Computed values

Within r2SCAN, RhPt3 (Pm-3m) is found to have a minimum Rh–Pt interatomic distance of 2.77 angstrom.
Ba2LaFe2O7 (I4/mmm, tetragonal) was studied in r2SCAN+U, where its calculated VBM–CBM gap equals 0.00 eV.
Within r2SCAN+rVV10 shifted to the HSE06 gap, HoTe2O5Cl (P-1) is found to have a n(589 nm) nearly ⊥ ab of 2.06, a n(589 nm) at 45° from the a axis of 2.21 and a real part of the refractive index at 589 nm with the electric field 43° off the b axis of 2.22.
Within r2SCAN, HfTiIn2 (P4/mmm, tetragonal) is found to have a CIELAB lightness L* of 74, an a* value of 1, a CIELAB b* of 1 and a CIELAB chroma C* of 1.
Within r2SCAN+rVV10, NaAg2YBr6 (R3, rhombohedral) is found to have a volume per atom of 28.6 Å³/atom.
Cs3TlV2O8 (P-3m1, trigonal) was studied in r2SCAN, where its electron DOS effective mass equals 20 mₑ, its effective density of states at the conduction band edge at 300 K equals 2.2e+21 per cm³, its CB1–CB2 separation equals 1.16 eV, its hole effective mass m_h* equals 3.9 mₑ, its effective hole mass for density of states calculations equals 12 mₑ and its effective density of states for holes at T = 300 K equals 1.1e+21 per cm³.
SrEuVO2Br2 (I4mm, tetragonal) was studied in r2SCAN+U, where its average net Bader charge per Sr atom equals 1.56 e, its average net Bader charge per Eu atom equals 1.52 e, its average net Bader charge per V atom equals 1.44 e, its average net Bader charge per O atom equals -1.46 e and its average net Bader charge per Br atom equals -0.80 e.
BaAg2Br4 (I-42d, tetragonal) was studied in HSE06, where its calculated E_g (direct) equals 3.51 eV and its calculated E_gap with SO coupling equals 3.44 eV.
Within r2SCAN, Sc4ZnIn3 (P4/mmm, tetragonal) is found to have a D(E_F) of 0.45 per eV per atom.
Within r2SCAN, BaNi2Ir (R-3m, rhombohedral) is found to have a number of 5p electrons per barium atom in filled states of 6.0, a mean energy of the filled barium 5p states measured from the Fermi level of -13.59 eV, a number of 3d electrons per nickel atom in filled states of 8.8, a mean energy of the filled nickel 3d states measured from the Fermi level of -1.96 eV, a number of 5d electrons per iridium atom in filled states of 8.2 and a mean energy of the filled iridium 5d states measured from the Fermi level of -2.87 eV.
Within HSE06, K3TaCl2F6 (P-3m1, trigonal) is found to have a calculated VBM–CBM gap of 5.32 eV.
Within r2SCAN, Y2W2Ge2C (C2/m) is found to have a CIELAB lightness L* of 73, an a* value of -2, a CIELAB b* of 1 and a CIELAB chroma C* of 2.
Within r2SCAN, Y6Ag2N (P2_1/c, monoclinic) is found to have a C11 of 114 GPa, a C12 of 40.9 GPa, a C13 of 56.5 GPa, a C22 of 98.0 GPa, a C23 of 39.6 GPa and a C33 of 95.9 GPa.
VNi14As (P4/mmm, tetragonal) was studied in r2SCAN, where its magnitude of C_Q(As) equals 5.60 MHz and its frequency of the uppermost As NQR line equals 2.80 MHz.
Within r2SCAN + SOC, CuGa2AsSe2 (Cmc2_1, orthorhombic) is found to have an energy separation of the spin-split valence bands of 16 meV, a CB spin splitting of 4 meV and a coefficient α of the linear-in-k spin splitting in the conduction band of 0.46 eV Å.
Within r2SCAN shifted to the HSE06 gap, CsCrO3F (cesium fluorochromate) (Cc, monoclinic) is found to have a refractive index extrapolated to infinite wavelength of 1.78, an electronic dielectric constant of 3.16, an index of refraction at 589 nm of 1.82, a zero-frequency electronic birefringence Δn(0) of 0.161, a 589 nm birefringence of 0.182 and a ν_d of 23.
Within r2SCAN, Mg4Pd5Ga (P4/mmm) is found to have a C11 of 126 GPa, a C12 of 105 GPa, a C13 of 106 GPa, a C33 of 120 GPa, a C44 of 66.8 GPa and a C66 of 60.6 GPa.
Sc2Ni7 (P6_3/mmc, hexagonal) was studied in r2SCAN, where its number of 3d electrons per scandium atom in filled states equals 1.9, its mean energy of the filled scandium 3d states measured from the Fermi level equals -2.48 eV, its number of 3d electrons per nickel atom in filled states equals 8.9 and its mean energy of the filled nickel 3d states measured from the Fermi level equals -2.11 eV.
Hf2CoAl8 (P4/mmm, tetragonal) was studied in r2SCAN, where its hafnium 5d density of states at the Fermi energy per eV per hafnium atom equals 0.50, its cobalt 3d density of states at the Fermi energy per eV per cobalt atom equals 0.40 and its aluminum 3p density of states at the Fermi energy per eV per aluminum atom equals 0.16.
YAu7Zn5 (Imm2, orthorhombic) was studied in r2SCAN, where its density of states at the Fermi level with spin-orbit coupling equals 0.32 per eV per atom.
Within r2SCAN, Fe3Co2Al3 (R3m, rhombohedral) is found to have a compression modulus of 164 GPa.
Within r2SCAN, Y2Mn17C2 (P1, triclinic) is found to have a magnetic moment per atom of 0.16 μB/atom.
Pb2MnReO6 (C2/m, monoclinic) was studied in HSE06, where its calculated VBM–CBM gap equals 0.13 eV.
Within r2SCAN+rVV10, La2TeS (R-3m) is found to have a mean energy of the filled tellurium 5p states measured from the Fermi level of -3.70 eV, a number of 3p electrons per sulfur atom in filled states of 4.4 and a mean energy of the filled sulfur 3p states measured from the Fermi level of -4.82 eV.